Task: estimate the CCSD(T)//ωB97X-D3(BJ) result for gaseous Li(OAc) (name: (acetato)lithium) (remark: not checked against measurements).
Answer: vertical ionization energy 10.11 eV and adiabatic ionization energy 9.18 eV

Q: What does r2SCAN with semicore states give for an O atom (bonded to 2 In and 1 Ga at 1.81 to 2.13 Å) in a-InGaO (In:Ga = 1:1) (defect-free quenched configuration #2) (remark: such values missed their lab check; a learned potential made the glass)?
A: The quadrupole coupling C_Q of ¹⁷O is 5.16 MHz.

Q: What does ωB97M-V//PBE0-D3(BJ) give for the gas-phase reaction Si(OEt)4 + NH3 → Si(NH2)(OEt)3 + EtOH (remark: not checked against measurements; the barrier from the reactants' complex may be much higher)?
A: The activation enthalpy at 298 K (one step, from separated reactants) is 117.6 kJ/mol, the Gibbs energy of activation at 298 K and 1 bar (one step, from separated reactants) is 165 kJ/mol, the Gibbs energy of activation at 500 K and 1 bar (one step, from separated reactants) is 198 kJ/mol and the Gibbs energy of activation at 700 K and 1 bar (one step, from separated reactants) is 229 kJ/mol.

Q: What does r2SCAN+rVV10 give for the reaction Hf-O + HCl → Hf-Cl + H-O of one molecule with one Hf-O bond in HfO₂ glass (at one 2.12 Å bond picked as typical, with the attacked Hf bonded to 7 O, and the leaving O to 4 Hf at angles of 97°, 103° and 104° to the bond, in the product) (remark: a learned potential made the glass; other bonds change too; the molecule falls apart with no barrier; the attacked bond doesn't fully break)?
A: The distance from the attacked Hf to the leaving O is 2.30 Å, the distance from the attacked Hf to the molecule's Cl is 2.49 Å, the distance from the molecule's Cl to the transferred H is 3.00 Å and the distance from the leaving O to the transferred H is 1.03 Å.

Task: estimate the GGA-PBEsol result for polar orthorhombic ZrO₂ (space group Pca2_1) with 6.25% of the cations replaced by La and 6.25% by Nb (zero stress, single Zr₂₈La₂Nb₂O₆₄ SQS, single domain, axis 1 ∥ long axis, axis 3 ∥ P (fluorite reference)) (remark: not checked against measurements).
Answer: elastic constant C11 327 GPa, elastic constant C22 360 GPa, elastic constant C33 342 GPa, elastic constant C23 125 GPa, elastic constant C13 104 GPa and elastic constant C12 134 GPa

Task: estimate the DFT-LDA result for Ce-substituted Pca2₁ ZrO₂, 12.5% of cation sites (Zr₂₈Ce₄O₆₄ SQS (one configuration), (111) film, in-plane strain 0% biaxial, single domain, long axis labelled 1, polarization axis labelled 3 with its sense taken from the fluorite parent) (remark: not checked against measurements).
Answer: elastic constant C11 373 GPa, elastic constant C22 388 GPa, elastic constant C33 378 GPa, elastic constant C23 143 GPa, elastic constant C13 137 GPa and elastic constant C12 160 GPa

Task: estimate the transition-state theory on r2SCAN+rVV10 result for the reaction [C3H7O]* + Ru(EtCp)2 → EtCp* + [C3H7O]Ru(EtCp) (Ru(EtCp)2 = bis(ethylcyclopentadienyl)ruthenium) at a full inhibitor layer of isopropanol (bound by iPrOH → C3H7O* + ½ H2; 5.0 per nm²), less one molecule per cell, on bare TiN(100) (1.78 nm² cell, gas at 10 Pa) (remark: not checked against measurements; from a constrained structure, not a true saddle; with estimated vibrations).
Answer: log10 of the prefactor of the reaction from the adsorbed state in s⁻¹ (250 °C) 13.5 and log10 of the rate constant of the reaction from the adsorbed state in s⁻¹ (250 °C) -40.0

Task: estimate the ωB97M-V/SMD//B3LYP-D4 with no outer waters result for the C₆H₆O molecule in water (singlet; ligand, in any protonation state: phenolate).
Answer: intrinsic atomic orbital charge on the most negative donor atom -0.57 e and intrinsic atomic orbital charge on the most positive H 0.419 e

Q: What does PBEsol ΔSCF on r2SCAN+rVV10 geometries give for a Zr atom (in C9H24N3Zr; bonded to 3 N, and to 2 O of the surface) of the adsorbed product of the step O-H* + Zr(NEtMe)4 → O-Zr(NEtMe)3* + HNEtMe on low-cristobalite SiO₂ (101) facet terminated by single silanols at 4.9/nm² (adsorbate coverage of 0.61 per nm²) (remark: its lab check passed, but had no case like this; its calibration, in a metal, may not carry over; the product may have lower forms; less sure for a transition metal in a compound)?
A: The core-level Zr 3d5/2 binding energy (from the vacuum level of the adsorbate-free surface, calibrated to one measured line) is 185.73 eV.

Task: estimate the HSE06 on r2SCAN geometries result for a Ga atom (bonded to 4 O; 3.27 Å from the defect) at an O vacancy holding one H (charge +1; as H on metal; the missing O was bonded to 2 Ga and 1 Zn; nearest metals Ga at 2.0 Å, Ga at 2.0 Å, Zn at 2.9 Å, Ga at 3.2 Å and Ga at 3.3 Å) in amorphous In-Ga-Zn oxide (In:Ga:Zn = 1:3:2) (remark: such values missed their lab check; a learned potential made the glass; the sign means little, as η is near 1).
Answer: quadrupole coupling C_Q of ⁷¹Ga -7.6 MHz

Q: What does r2SCAN+rVV10 give for a surface Ru atom (bonded to 9 Ru, and to 2 C of the adsorbate; 0.1 Å above the adsorbate-free surface's top heavy atom; one of 2 alike) beside intact adsorbed C2H2 on bare Ru(0001) (coverage 0.99 per nm²)?
A: The shortest bond length Ru-Ru is 2.60 Å, the longest bond length Ru-Ru is 2.86 Å, the shortest bond length Ru-C (to the adsorbate) is 2.14 Å and the longest bond length Ru-C (to the adsorbate) is 2.18 Å.

Q: What does B2GP-PLYP-D3(BJ)//ωB97X-D3(BJ) give for the electron-induced heterolytic cleavage SbCl₅ → SbCl₄⁺ + Cl⁻ in the gas phase (remark: not checked against measurements)?
A: The thermochemical threshold energy at 0 K is 7.03 eV.